DFT results

WMoGe2Si2 (Cmmm), +0.75% shear strain between [100] and [010]; DFT-LDA; DOS near EF (about ±0.2 eV): 0.179 states/eV per atom